DFT results

formula & space group & system & theory & remark & result \\
\hline
a-InGaZnO4 at a low density of 5.53 g/cm³ & - & O atom (bonded to 2 Ga and 2 Zn; 2.87 Å from the defect) at interstitial H (charge -1; as H on metal; nearest metals Ga at 1.7 Å, Zn at 1.8 Å, Zn at 2.1 Å, Zn at 3.3 Å and Ga at 3.7 Å) & DFT-r2SCAN & such values missed their lab check; a learned potential made the glass; usually not the lowest form at this charge; includes a lasting rearrangement of the glass & quadrupole coupling C_Q of ¹⁷O -3.14 MHz; field-gradient asymmetry η 0.74 \\
a-In-Zn-O (cation ratio In:Zn = 5:1) & - & In atom (neighbours O at 2.08, 2.16, 2.18, 2.19 and 2.33 Å; nearest metal Zn at 3.12 Å; 2.14 Å from the defect) at an O vacancy (charge +1; the missing O was bonded to 3 In; nearest metals In at 1.9 Å, In at 2.0 Å, In at 2.1 Å, In at 3.5 Å and In at 3.8 Å) & DFT-r2SCAN & a learned potential made the glass; it may ionize in a larger cell; this form is never the stable one in HSE06 & net s spin on the atom (in its PAW sphere) 0.018 electrons; net p spin on the atom (in its PAW sphere) 0.011 electrons; net d spin on the atom (in its PAW sphere) 0.005 electrons \\
polar o-phase ZrO2 with Ge replacing 6.25% of the cations plane by plane, in adjacent cation planes normal to its b axis & - & stress-free, Zr30Ge2O64 cell, uniform polarization reversal through the tetragonal structure & HSE06 on r2SCAN+rVV10 geometries & - & computed band gap (at the transition state) 5.62 eV \\
tetragonal (P4mm) PbTiO3(001) sandwiched between SrO-terminated SrRuO3(001) electrodes under short-circuit conditions & - & 17 cation planes thick, ending in TiO2, cubic perovskite SrRuO3 strained to fit the film, abrupt single-domain model, with Sn in place of all the outermost cations at its top interface, at the bottom electrode & spin-polarized r2SCAN+rVV10 on geometries relaxed without spin & the same calculation in r2SCAN+rVV10 missed its lab check; sensitive to spin; a band edge is near the Fermi level in r2SCAN+rVV10, so carriers may spill into the film; carriers spilled into the film in r2SCAN+rVV10, so barriers and fields reflect a pinned band edge, not the interface; includes any change in the interface's bonding & change in the electron barrier on polarization switching (pointing away from the electrode minus toward it) 1.33 eV \\
SiCl3I on the Si-terminated IrSi(011) surface (axes b < a < c) & - & - & optB88-vdW//rev-vdW-DF2 & the same calculation in rev-vdW-DF2 missed its lab check on binding energies & harmonic free energy of adsorption at 10 Pa (200 °C) 0.57 eV; harmonic free energy of adsorption at 10 Pa (300 °C) 0.82 eV; harmonic free energy of adsorption at 10 Pa (400 °C) 1.07 eV \\
Al2Ti & Cmmm, No. 65 & stoichiometric crystal, with the a axis shorter than b & r2SCAN + transition-state theory with r2SCAN vibrations & this method missed its lab check on diffusion in compounds; uses lower magnetic states in which it wasn't relaxed; a lower path may exist & Arrhenius activation energy at 300 °C of the net-transport (not tracer) diffusivity of Ti (along b) 3.88 eV; log10 of the net-transport (not tracer) diffusivity of Ti in cm²/s at 100 °C (along b) -52.8; log10 of the net-transport (not tracer) diffusivity of Ti in cm²/s at 300 °C (along b) -34.6; log10 of the net-transport (not tracer) diffusivity of Ti in cm²/s at 400 °C (along b) -29.5; prefactor of the net-transport (not tracer) diffusivity of Ti (along b) 0.4 cm²/s; activation volume of the net-transport (not tracer) diffusivity of Ti (along b) 0.96 atomic volumes \\
gas-phase reaction HfI4 + Si(NH2)4 → Hf(NH2)I3 + SiI(NH2)3 & - & second reactant: a molecular model of an amino group; surface modeled: silicon nitride & ωB97X-D3(BJ) & - & Hf-N distance (new bond in the first product) 1.99 Å; Hf-N Mayer bond order (new bond in the first product) 1.26; Hirshfeld charge on the Hf in the first product 0.51 e \\
the gas-phase ion-pair formation e⁻ + CH3CF3 → CH3CF2⁺ + F⁻ + e⁻ & - & parent molecule: 1,1,1-trifluoroethane & r2SCAN-D4//ωB97X-D3(BJ) & not checked against measurements & thermochemical threshold energy at 0 K 9.78 eV \\